r²SCAN+U predicts that Na2CeScCl8 (space group P2/m) has an electron effective mass m* of 8.70 m_e.

r²SCAN+rVV10 gives Cs2TlPCl6 (space group Fm-3m) an electron effective mass m* of 0.36 m_e.

r²SCAN predicts that Tl2PdF8 (space group C2/m) has an electron effective mass m* of 0.51 m_e.

r²SCAN+rVV10 predicts that RbNpSe2 (space group R-3m) has an electron effective mass m* of 0.49 m_e.

r²SCAN+rVV10 predicts that La4As2S9 (space group Pbcn) has an electron effective mass m* of 2.70 m_e.

r²SCAN gives KNaS (space group Pnma) an electron effective mass m* of 0.32 m_e.

r²SCAN+rVV10 gives RbAuBr2 (space group R-3m) an electron effective mass m* of 0.61 m_e.

r²SCAN+rVV10 gives TlAlTe2 (space group C2/m) an electron effective mass m* of 0.24 m_e.

r²SCAN+rVV10 gives K2CaCl4 (space group Pbam) an electron effective mass m* of 0.54 m_e.

r²SCAN+rVV10 predicts that Rb2BaPaS4 (space group P2/m) has an electron effective mass m* of 3.30 m_e.

r²SCAN gives Li2Si3O7 (lithium trisilicate) (space group Pbcm) an electron effective mass m* of 0.56 m_e.

r²SCAN predicts that RbSiH3 (rubidium silanide) (space group P21/m) has an electron effective mass m* of 0.71 m_e.

r²SCAN+U+rVV10 gives RbKFe2Cl8 (space group C2/m) an electron effective mass m* of 46.00 m_e.

r²SCAN+U predicts that Ag2CoAlF7 (space group P-1) has an electron effective mass m* of 0.57 m_e.

r²SCAN+rVV10 gives Rb3Dy2TmS6 (space group C2/m) an electron effective mass m* of 0.53 m_e.

r²SCAN predicts that CaTeO3 (space group Pnma) has an electron effective mass m* of 1.40 m_e.

r²SCAN+rVV10 gives GeAs4Se7 (space group P-3m1) an electron effective mass m* of 0.25 m_e.

r²SCAN+rVV10 gives C12H8CoN4O2 (space group P21/c) an electron effective mass m* of 3.80 m_e.

r²SCAN+rVV10 gives C34H26O4 (space group P-1) an electron effective mass m* of 6.90 m_e.

r²SCAN+rVV10 gives Cs2MoO2S2 (space group C2/c) an electron effective mass m* of 1.70 m_e.

r²SCAN+U gives Fe(SO4)2 (space group R3) an electron effective mass m* of 15.00 m_e.

r²SCAN gives SrCu2GeS4 (space group I-42m) an electron effective mass m* of 0.52 m_e.

r²SCAN+U predicts that VP2O7 (space group P21) has an electron effective mass m* of 4.60 m_e.

r²SCAN predicts that HfSi2O6 (space group C2/c) has an electron effective mass m* of 5.50 m_e.